| formula | space group | method | E_f [eV/atom] |
|---|---|---|---|
| Nb2Rh3Ta | P4/mmm | r²SCAN | -0.47 |
| K2Li2O4Zr | C2/m | r²SCAN | -2.46 |
| C21H16Cl2O | C2/c | r2SCAN+rVV10 | -0.06 |
| NbMo6 | R-3m | r²SCAN | -0.05 |
| Al3In2La3Rh | P-62m | r²SCAN | -0.66 |
| MoSi2-type CuHf2 | - | r²SCAN | -0.15 |
| MgCrSi4O10 | P4/ncc | r2SCAN+U | -2.94 |
| CsBePuSe3 | P21/m | r2SCAN+rVV10 | -1.48 |
| AgC2N2Na | C2/c | r²SCAN | -0.01 |
| C6H20FeN14O8 | P-1 | r2SCAN+rVV10 | -0.43 |
| AlCsTe3 | P21/c | r2SCAN+rVV10 | -0.79 |
| HfLi6N6Zr2 | P-31m | r²SCAN | -1.33 |